Calculated properties

compound & space group & system & functional & remark & result \\
\hline
WPtAu & #129 & - & SCAN+rVV10 & - & average DOS within approximately ±0.4 eV of the Fermi level 0.415 states/eV per atom \\
Ca2Mg3Au2Ga & Cm & neutral Au vacancy (next to 3 Ca, 1 Ga and 5 Mg), 48-atom cell, from the pure elements & HSE06 & doubtful: it includes the strain energy of another functional's geometry & formation energy E_f 2.06 eV \\